Simulation summary

| compound | space group | system | method | result | lab value |
|---|---|---|---|---|---|
| Lu3PtAl3Ge2 | P-62m | - | r2SCAN | mass per unit volume 9.35 g cm⁻³; energy above the convex hull of competing phases -31 meV atom⁻¹; cohesive energy E<sub>c</sub> 5.08 eV atom⁻¹; N(E<sub>F</sub>) 0.38 per eV per atom | - |
| Cu<sub>7</sub>Rh | Fm-3m, #225 | - | r2SCAN | mass per unit volume 9.62 g cm⁻³; energy above the convex hull of competing phases 2 meV atom⁻¹; cohesive energy E<sub>c</sub> 4.09 eV atom⁻¹; N(E<sub>F</sub>) 0.46 per eV per atom | - |
| olivine-type HoNaGeO<sub>4</sub> | - | - | r2SCAN | mass per unit volume 5.64 g cm⁻³; energy above the convex hull of competing phases -35 meV atom⁻¹ | - |
| kesterite Cu2ZnSnSe4 | I-4 | - | r2SCAN | mass per unit volume 5.63 g cm⁻³; energy above the convex hull of competing phases 6 meV atom⁻¹; cohesive energy E<sub>c</sub> 3.30 eV atom⁻¹ | density = 5.643 g/cm³ (calculated from measured lattice parameters) |
| Ce3TlO | Pm-3m | - | r2SCAN+rVV10 | mass per unit volume 8.83 g cm⁻³; energy above the convex hull of competing phases -19 meV atom⁻¹; cohesive energy E<sub>c</sub> 5.11 eV atom⁻¹; N(E<sub>F</sub>) 1.06 per eV per atom | - |
| Al<sub>4</sub>CdSb<sub>4</sub>S | R3m, #160 | - | r2SCAN | mass per unit volume 4.28 g cm⁻³; energy above the convex hull of competing phases 9 meV atom⁻¹; cohesive energy E<sub>c</sub> 3.25 eV atom⁻¹ | - |
| Ag(SeO3)Br | P-1 | - | r2SCAN+rVV10 | mass per unit volume 4.92 g cm⁻³; energy above the convex hull of competing phases 75 meV atom⁻¹; cohesive energy E<sub>c</sub> 3.11 eV atom⁻¹ | - |
| Sc4Pd3In | R-3m | - | r2SCAN | mass per unit volume 6.72 g cm⁻³; energy above the convex hull of competing phases 30 meV atom⁻¹; cohesive energy E<sub>c</sub> 4.65 eV atom⁻¹; N(E<sub>F</sub>) 0.51 per eV per atom | - |
| calcium bismuth tantalate | Cmc2<sub>1</sub>, #36 | - | r2SCAN | mass per unit volume 8.55 g cm⁻³; energy above the convex hull of competing phases -25 meV atom⁻¹; cohesive energy E<sub>c</sub> 6.04 eV atom⁻¹ | - |
| VZr<sub>11</sub>O<sub>24</sub> | P1, #1 | - | HSE06 | mass per unit volume 5.72 g cm⁻³; energy above the convex hull of competing phases 21 meV atom⁻¹ | - |
| brannerite-type zinc metavanadate | - | - | r2SCAN | mass per unit volume 4.36 g cm⁻³; energy above the convex hull of competing phases 4 meV atom⁻¹; cohesive energy E<sub>c</sub> 5.43 eV atom⁻¹ | ZnV2O6 (C2): density = 4350 kg/m³ |
| Zr<sub>2</sub>GeSi | P-6m2, #187 | spin-paired calculation | r2SCAN | mass per unit volume 5.38 g cm⁻³; cohesive energy E<sub>c</sub> 5.42 eV atom⁻¹; N(E<sub>F</sub>) 0.246 per eV per atom | - |
| Ga<sub>3</sub>Fe<sub>2</sub>Mn<sub>4</sub> | P-3m1, #164 | - | r2SCAN | mass per unit volume 7.33 g cm⁻³; energy above the convex hull of competing phases 50 meV atom⁻¹; cohesive energy E<sub>c</sub> 3.54 eV atom⁻¹; N(E<sub>F</sub>) 0.56 per eV per atom | - |
| UCrSe<sub>4</sub> | P2/m, #10 | - | r2SCAN+rVV10 | mass per unit volume 6.57 g cm⁻³; energy above the convex hull of competing phases 50 meV atom⁻¹; cohesive energy E<sub>c</sub> 4.51 eV atom⁻¹ | - |
| BeHo<sub>5</sub>S<sub>4</sub> | I4/m, #87 | - | r2SCAN+rVV10 | mass per unit volume 7.75 g cm⁻³; energy above the convex hull of competing phases 5 meV atom⁻¹; N(E<sub>F</sub>) 0.29 per eV per atom | - |
| Y3BiTe2 | P-3m1 | - | r2SCAN+rVV10 | mass per unit volume 6.82 g cm⁻³; energy above the convex hull of competing phases 19 meV atom⁻¹; cohesive energy E<sub>c</sub> 4.85 eV atom⁻¹; N(E<sub>F</sub>) 0.48 per eV per atom | - |